Task: estimate the evGW0 from r2SCAN result for cubic In3(PO4)2 in I-43d, cubic.
Answer: evGW0 direct band gap 5.62 eV

Q: What does DFT (r2SCAN) give for interstitial H in Sc2Ti2C3 in C2/m?
A: The single-atom hydrogen binding energy in the host is 1.44 eV, the relaxation volume of one H interstitial is -1.1 Å3 and the net cell magnetic moment change ΔM for one added H atom is -1.78 Bohr magnetons.